Simulation summary

CoNi₃Be₄ in I4/mmm by DFT (r2SCAN) -> compression modulus 204 GPa
Sc₂OsCd in Pm-3m by r2SCAN+rVV10 -> compression modulus 118 GPa
CsRbO in R-3m by DFT (r2SCAN) -> compression modulus 9 GPa
LaAl in Pm-3m by DFT (r2SCAN) -> compression modulus 51 GPa
Mn₂Pd₃S₆ in P-3m1 by DFT (r2SCAN) -> compression modulus 51 GPa
rocksalt SnTe by r2SCAN+rVV10 -> compression modulus 47 GPa [measured: bulk modulus 44.7 GPa (cubic, single crystal, 150 K, from single-crystal elastic constants)]
HgFeVO4 in F-43m by r2SCAN+U -> compression modulus 94 GPa
Co₃NiSi₈ in Pm-3m by DFT (r2SCAN) -> compression modulus 195 GPa
Cu₃Ir₄O₁₂ in Im-3 by r2SCAN+U -> compression modulus 239 GPa
tetragonal Al₂S₃ by DFT (r2SCAN) -> compression modulus 79 GPa
CaBeSi in P4/nmm by DFT (r2SCAN) -> compression modulus 63 GPa
Mn3GeN in Cmcm by DFT (r2SCAN) -> compression modulus 80 GPa
Hf₃W₆Si₁₀O₃₅ in C2 by r2SCAN+U -> compression modulus 162 GPa
HfAsTe in Immm by DFT (r2SCAN) -> compression modulus 71 GPa
Sr₂FeGaAsO₃ in P4/nmm by DFT (r2SCAN) -> compression modulus 96 GPa
La₃Mn₂N₅ in Immm by DFT (r2SCAN) -> compression modulus 149 GPa